Computed values

Formula, Symmetry, System, Method, Remark, Result, expt.
monoclinic calcium metavanadate, "C2/m, monoclinic", "substitutional chromium impurity at the vanadium site (Cr_{V}), 1 in 6", HSE, doubtful, calculated largest gap near E_F 3.292 eV, -
magnesium metasilicate ilmenite, -, -, DSH, -, calculated largest gap near E_F 10.06 eV; calculated energy gap between occupied and unoccupied states 10.06 eV, "MgSiO3 (enstatite, Pbca): band gap = 8.8 eV (300 K, normal-incidence specular reflectance)"